First-principles data

reaction Ru(acac)3* → Ru(acac)2* + acac* on Al-terminated RuAl(100) precovered with 2.5 CH3 per nm², 1.61 nm² cell, acac: acetylacetonate by harmonic transition-state theory on optB88-vdW//rev-vdW-DF2 (remark: the same calculation in rev-vdW-DF2 missed its lab check on clean surfaces' barriers; DFT didn't follow the whole path; may be too fast, as any rise to the separated fragments isn't counted) => log10 of the forward rate constant in s⁻¹ at 200 °C 10.9, log10 of the forward rate constant in s⁻¹ at 300 °C 11.2, log10 of the forward rate constant in s⁻¹ at 400 °C 11.4